First-principles data

formula  symmetry  theory  electron work function [eV]
(311)-oriented C15 HoRh2 surface  -  DFT-r2SCAN  3.86
(301)-oriented Ta3B2 surface  P4/mbm, No. 127  DFT-PBEsol  4.25
(10-11)-oriented Mg2PtCu3 surface  R-3m, No. 166  DFT-r2SCAN  3.59
(111)-oriented LaZrPd6 surface  P4/mmm, No. 123  DFT-r2SCAN  3.73
(10-10)-oriented Hf5Sn3B surface  P6_3/mcm, No. 193  DFT-r2SCAN  4.36
(310)-oriented MgZr4N5 surface  I4/m, No. 87  DFT-r2SCAN  2.06
(3-2-12)-oriented La3Au4 surface  R-3, No. 148  DFT-r2SCAN  3.07
(110)-oriented A15 Nb3Ir surface  -  r2SCAN+rVV10  4.06